| crystal | system | functional | remark | Cl 2p3/2 core-level shift (CLS) from the line of Cl bound to Si in gas-phase SiH2Cl2 [eV] |
|---|---|---|---|---|
| amorphous InGaZnO4 with 6.9 OH groups/nm² | Cl atom (bonded to Si; accepting 2 H bonds from O) of intact adsorbed SiH2Cl2, coverage 0.86 per nm² | HSE06 ΔSCF on r2SCAN+rVV10 geometries | not checked against measurements; one small patch, and a learned potential made the glass; the surface is metastable, as it has a lower form; at best metastable, as a reacted form is lower | -2.95 |